Computed values

tetragonal K₃BN₂ (space group P4₂/mnm) / r²SCAN+rVV10 / volume: 19.1 Å³ per atom